compound; space group; theory; result
KLaTi2O6; I-42m, No. 121; hybrid DFT (HSE06); theoretical band gap 3.44 eV
BaAgRuO5; Imma, No. 74; DFT (r2SCAN); "density 6.23 g/cm³; energy above competing phases 19 meV/atom; cohesive energy 4.56 eV/atom; states at Fermi level 0.19 per eV per atom"